Computed values

Calculations on orthorhombic magnesium nickel silicide (Mg2Ni3Si5) (Cmc21, #36) with DFT-r2SCAN yield a ⟨V_Bader⟩(Mg) of 5.3 Å³, a ⟨V_Bader⟩(Ni) of 15.2 Å³ and a ⟨V_Bader⟩(Si) of 15.7 Å³.
With r²SCAN+U, we obtain for trigonal radium iron americium oxide (Ra3Fe2AmO9) (P-3m1, #164) an energy above the hull (EAH) of 31 meV/atom, a mass density of 9.04 g cm⁻³ and an energy of formation including the spin-orbit interaction of -2.507 eV per atom.
With r²SCAN+rVV10, we obtain for C20H22B2N2O14 (P-1) an E_f of -0.64 eV per atom.
Calculations on tetragonal molybdenum manganese germanide (MoMnGe) (I4/mmm, #139) with DFT-r2SCAN yield a largest spin magnetic moment in an atom-centered sphere of 3.11 μB and an energy difference E_non-AM − E_AM between the most stable non-altermagnetic and altermagnetic orders of -16 meV per magnetic atom.
With DFT-r2SCAN, we obtain for tetragonal intermetallic Ti2PtIn (P4/mmm, #123) a Ti spin moment magnitude (with SOC) of 0.76 μB.
Calculations on monoclinic NaInGeS3 (P21/m, #11) with r²SCAN+rVV10 shifted to the HSE06 gap yield a refractive index extrapolated to infinite wavelength of 2.63, an ion-clamped dielectric constant of 6.91, a 589 nm refractive index of 2.93, a static electronic birefringence of 0.389, a Δn(589 nm) of 0.715 and a photon energy at which the direct absorption coefficient reaches 1 μm⁻¹ of 1.87 eV.
Calculations on tetragonal radium iron tungsten oxide (Ra2FeWO6) (I4/mmm, #139) with r²SCAN+U yield a conduction-band effective mass of 1.30 m_e.
Calculations on tetragonal Ag2HgGeTe4 (I-42m, #121) with r²SCAN+rVV10 yield an average Bader charge of Ag of 0.12 e, an average Bader charge of Hg of 0.19 e, an average Bader charge of Ge of 0.47 e and an average Bader charge of Te of -0.22 e.
Calculations on monoclinic intermetallic Mg2NiSn2 (C2/m, #12) with DFT-r2SCAN yield a ⟨V_Bader⟩(Mg) of 7.3 Å³, a ⟨V_Bader⟩(Ni) of 22.2 Å³ and a ⟨V_Bader⟩(Sn) of 33.4 Å³.
With DFT-r2SCAN, we obtain for tetragonal intermetallic Sc2IrSn (P4/mmm, #123) a ⟨V_Bader⟩(Sc) of 11.3 Å³, a ⟨V_Bader⟩(Ir) of 25.9 Å³ and a ⟨V_Bader⟩(Sn) of 30.3 Å³.
With DFT-r2SCAN, we obtain for orthorhombic intermetallic Y6NiPd (Pmc21, #26) a saturation magnetisation μ_0M_s of 0.079 T and a spin polarisation at the Fermi level of 14 %.
With r²SCAN+rVV10, we obtain for Y6Bi3As2Te (C2/m) an Im ε_inter at ħω = 3 eV of 13 and an Im ε_inter at ħω = 5 eV of 10.
With DFT-r2SCAN, we obtain for orthorhombic intermetallic TaRu6Ga5 (Cmmm, #65) an optical dielectric constant (real part, 633 nm) of 10 and an imaginary part of the relative permittivity at 633 nm of 11.
With DFT-r2SCAN, we obtain for tetragonal intermetallic Ba2PdZn3Sn4 (P-4m2, #115) a plasma frequency ω_p of 4.48 eV, an rms electron group velocity at E_F of 7.16 ×10⁵ m/s, a ρ·λ of 19.3 ×10⁻¹⁶ Ω m², a lowest free-carrier plasma energy of 2.84 eV, a largest principal plasma frequency of 5.11 eV and a resistivity scaling figure of merit ρλ for the best axis of 14.9 ×10⁻¹⁶ Ω m².
With DFT-r2SCAN, we obtain for monoclinic sodium copper mercury fluoride (Na2CuHgF6) (P21/c, #14) a hole effective mass at 3° from the normal to the ab plane of 5.0 m_e, a b-axis hole effective mass of 15 m_e and a hole band mass in a direction inclined at 3° to [100] of 15 m_e.
Calculations on hexagonal Zr3NiPdAuZn3 (P-6, #174) with DFT-r2SCAN yield a volume per atom of 16.9 A^3/atom.